PBEsol ΔSCF on r2SCAN+rVV10 geometries gives a surface Y atom (bonded to 5 O, and to O of the adsorbate; 1.0 Å below the adsorbate-free surface's top heavy atom; one of 3 alike) beside reacted acetic acid (split into C2H3O2 (on Y) and H (on O)) on bare bixbyite Y2O3(111) (coverage 0.52 per nm²) (remark: its lab check passed, but had no case like this; other products may be lower; less sure for a transition metal in a compound) a ΔBE(Y 3d5/2) vs. the substrate peak of 0.27 eV.